Calculated properties

crystal & space group & case & theory & remark & result \\
\hline
Pb4BeS4Te & I4/m & - & HSE & - & calculated smallest valence-to-conduction band gap at the same k-point 1.765 eV \\
rhombohedral CrLaH6 & R-3m & - & HSE & not the ground state & cell volume per atom 10 Å³ per atom \\
orthorhombic Zn2Sn3CaO6 & Cmm2 & - & HSE06+D3(BJ) & - & calculated smallest valence-to-conduction band gap at the same k-point 1.441 eV \\
trigonal Pt7Ru2 & P-31m & - & HSE & - & cell volume per atom 15 Å³ per atom \\
tetragonal CuNa2Cl3 & I4/mmm & - & DFT-LDA & doubtful: it includes the strain energy of another functional's geometry & formation energy -1.4 eV per atom \\
monoclinic C2H4N4 & P2_1/c & pressurized to 1.5 GPa & optB88-vdW & doubtful & conduction-band effective mass 1.33 m₀ \\
tetragonal NiSr2H4 & I4/mmm & - & SCAN+rVV10 & doubtful & orientationally averaged effective hole mass (harmonic average) 0.433 m₀ \\
rhombohedral GaAuSe2 & R-3m & - & GGA-PBEsol & - & bulk modulus K 62 GPa \\
rhombohedral Ni2CoRuSi8 & R-3m & pressurized to 3 GPa & HISS & - & density of states within about 0.4 eV of the Fermi energy 0.187 states/eV per atom \\
tetragonal PdTa2 & I4/mcm & keeping the Ta2Ni lattice & r²SCAN & - & density of states within about 0.2 eV of the Fermi energy 0.850 states/eV per atom \\
hexagonal CoSc6Se2 & P-62m & - & mBEEF & - & density of states within about 0.2 eV of the Fermi energy 1.134 states/eV per atom \\
triclinic C9H11ClN2O & P-1 & - & rVV10 & doubtful & orientationally averaged effective hole mass (harmonic average) 1.806 m₀ \\
antiperovskite AlLu3C & - & - & SCAN & - & cell volume per atom 21 Å³ per atom \\
rhombohedral ZnCd6S2Se5 & R3m & (0001) biaxial strain, ε = -3.6% & PET-OMat-S (machine-learned potential) & - & cell volume per atom 27 Å³ per atom \\
cubic C12O12Ru4S4 & I-43m & pressurized to 1.5 GPa & optB88-vdW & - & cell volume per atom 15 Å³ per atom \\
orthorhombic CTe2 & Pbcn & pressurized to 1 GPa & evGW0@r²SCAN & - & calculated band gap Eg 1.4 eV \\
tetragonal YOI & P4/nmm & - & HSE06+D3(BJ) & - & calculated smallest valence-to-conduction band gap at the same k-point 4.659 eV \\
tetragonal Mg4RbSb3 & P4/mmm & - & GGA-PBEsol & doubtful & average high-frequency dielectric constant 9.208; n_avg (long-wavelength limit, mean over directions) 3.034 \\
tetragonal BiCuSb & I4mm & - & HSE06+D3(BJ) & doubtful & density of states within about 0.2 eV of the Fermi energy 0.373 states/eV per atom; ⟨vF⟩ 11.07 10⁵ m/s \\
monoclinic Ir10VNb & C2/m & - & r²SCAN & - & formation energy -0.4 eV per atom \\
orthorhombic Cu2GeSe3 & - & +2.25% strain applied along the [010] axis & GGA-PBEsol & - & density of states within about 0.2 eV of the Fermi energy 0.151 states/eV per atom; total energy per atom referenced to zero strain 2.771 meV per atom; uniaxial stress σ (positive in tension) 1.888 GPa \\
BaMg2Si2O7 & C2/c & +4.5% biaxial strain in the (001) plane, other dimensions held & HSE & - & min. optical phonon freq. at Γ (imag. as negative) 49.24 1/cm \\
LiZrPtGa & F-43m & - & r²SCAN & - & calculated smallest valence-to-conduction band gap at the same k-point 2.014 eV \\
tetragonal NaBrF & I4/mmm & keeping the NaClF lattice & r²SCAN & - & conduction-band effective mass 0.77 m₀ \\